Simulation summary

Formula; Case; Theory; Interatomic distance of the nascent H-H bond [Å]; Mayer bond order (MBO) of the H–H bond being formed
transition state for conversion of SiH(CH₃)₃ and CH₃SH into Si(CH₃)₃(SCH₃) and H₂ by homogeneous vapor-phase protonolysis; singlet path; ωB97X-D3(BJ); 0.94; 0.45